DFT results

InGa7As8 [F-43m] was studied in DFT (r2SCAN), where its aa component of the lattice thermal conductivity tensor at room temperature (BTE with r2SCAN force constants) equals 24.94 W/m·K, its BTE-calculated b-direction phonon thermal conductivity κ_ph at room temperature in r2SCAN equals 24.94 W/m·K, its lattice thermal conductivity along the c axis at room temperature (BTE, r2SCAN) equals 24.94 W/m·K, its phonon mean free path at 50% cumulative lattice thermal conductivity at room temperature (BTE, r2SCAN) equals 259.1 nm, its Tr(κ_L)/3 of the isotopically pure material at room temperature (BTE, r2SCAN functional) equals 25.43 W/m·K and its r2SCAN BTE 4ph share of heat-carrying phonon scattering at room temperature equals 9.6 %.